First-principles data

crystal; symmetry; method; result
Cs2Ac2PuO6; C2/m; r2SCAN; "effective DOS N_v (T = 300 K) 2e+21 cm⁻³; splitting between the top valence band and the next same-spin band 0.00 eV; absolute energy difference between the majority- and minority-spin VBMs 1.51 eV"
Ir6TaSc; No. 123; r2SCAN; "small-sphere absorption in water over the 400–700 nm range 8.4 μm²/μm³; small-sphere absorption in water over the 700–1350 nm range 5.0 μm²/μm³"